Q: What does r2SCAN give for Y3Ir (space group Cmcm)?
A: The free-carrier plasma frequency is 2.37 eV, the square root of the mean-square Fermi velocity is 2.57 ×10⁵ m/s, the bulk resistivity × electron mean free path is 24.4 ×10⁻¹⁶ Ω m², the lowest free-carrier plasma energy is 2.22 eV, the maximum Drude plasma frequency is 2.54 eV and the ρ_0λ along the best axis is 21.1 ×10⁻¹⁶ Ω m².

Q: What does r2SCAN give for Ga₃Au₄Sr₂Ge (space group P4̄m2, No. 115)?
A: The free-carrier plasma frequency is 4.83 eV, the square root of the mean-square Fermi velocity is 7.16 ×10⁵ m/s, the bulk resistivity × electron mean free path is 15.6 ×10⁻¹⁶ Ω m², the lowest free-carrier plasma energy is 2.66 eV, the maximum Drude plasma frequency is 5.60 eV and the ρ_0λ along the best axis is 11.4 ×10⁻¹⁶ Ω m².